Compound, Symmetry, Case, Theory, Remark, Result
Ti2Ni, No. 139, (001)-plane biaxial strain: +2.4%, HSE06, -, "density of states within about 0.2 eV of the Fermi level 0.502 states/eV per atom; mean Fermi velocity 5.023 10⁵ m/s; energy relative to the unstrained cell 9.674 meV/atom; mean in-plane stress, positive in tension 4.916 GPa"
Ca2AlBiO6, No. 87, -, PBEsol, doubtful, hole mass (harmonic mean over directions) 1.882 m_e
Au3TaS3Te, No. 160, -, PBEsol, -, volume 26.0 Å³/atom
AgInRuH6, No. 149, -, LDA, -, volume 9.5 Å³/atom
SrTiF6 (strontium hexafluorotitanate), No. 148, -, HSE06, -, calculated band gap 7.14 eV
TiAgAl2, No. 99, -, PBEsol, -, formation energy -0.13 eV/atom
W3CuAl2, No. 10, lattice fixed to that of Ti3CuAl2, PBEsol, -, calculated band gap 0.00 eV
BeGePAs, No. 24, -, HSE03, -, volume 18.6 Å³/atom